Calculated properties

TiCuAl2 (space group R3m) / PBEsol / elastic stiffness constant C33 263.2 GPa / elastic stiffness constant C44 53.00 GPa / isotropically averaged Drude plasma energy 3.702 eV / ħω_p,ab 4.367 eV / unscreened plasma frequency along c 1.722 eV / ⟨ρλ⟩ (orientational average) 18.18 10⁻¹⁶ Ω m²
As2CaCoRu (space group #119) / PBEsol / elastic stiffness constant C33 43.99 GPa / elastic stiffness constant C44 39.82 GPa / isotropically averaged Drude plasma energy 3.853 eV / ħω_p,ab 3.437 eV / unscreened plasma frequency along c 4.574 eV / ⟨ρλ⟩ (orientational average) 15.64 10⁻¹⁶ Ω m²
NaSrP (space group R-3m) / PBEsol / elastic stiffness constant C33 56.29 GPa / elastic stiffness constant C44 17.49 GPa / ν_H 0.267 / v_L (polycrystal) 4.661 km s⁻¹ / transverse acoustic velocity v_T in polycrystalline form 2.626 km s⁻¹ / Debye temperature (elastic) 282.4 K
Al2B5N6P (space group #160) / PBEsol / elastic stiffness constant C33 643.5 GPa / elastic stiffness constant C44 131.6 GPa / ν_H 0.251 / empirical Vickers hardness estimate 22.68 GPa / v_L (polycrystal) 11.65 km s⁻¹ / transverse acoustic velocity v_T in polycrystalline form 6.719 km s⁻¹
CaNiC (space group P42/mmc) / HSE12s / elastic stiffness constant C33 135.3 GPa / elastic stiffness constant C44 32.92 GPa / ν_H 0.292 / v_L (polycrystal) 6.556 km s⁻¹ / transverse acoustic velocity v_T in polycrystalline form 3.553 km s⁻¹ / Debye temperature (elastic) 471.5 K
BaCaMg (space group #129) / PBEsol / elastic stiffness constant C33 23.42 GPa / elastic stiffness constant C44 14.27 GPa / isotropically averaged Drude plasma energy 2.980 eV / ħω_p,ab 3.251 eV / unscreened plasma frequency along c 2.348 eV / ⟨ρλ⟩ (orientational average) 21.31 10⁻¹⁶ Ω m²
Ti3Ir2Pt (space group P4/mmm) / PBEsol / elastic stiffness constant C33 360.7 GPa / elastic stiffness constant C44 88.60 GPa / ν_H 0.337 / v_L (polycrystal) 5.082 km s⁻¹ / transverse acoustic velocity v_T in polycrystalline form 2.519 km s⁻¹ / Debye temperature (elastic) 343.0 K
BaGaZn (space group #194) / PBEsol / elastic stiffness constant C33 56.79 GPa / elastic stiffness constant C44 13.56 GPa / isotropically averaged Drude plasma energy 4.451 eV / ħω_p,ab 5.120 eV / unscreened plasma frequency along c 2.647 eV / ⟨ρλ⟩ (orientational average) 13.66 10⁻¹⁶ Ω m²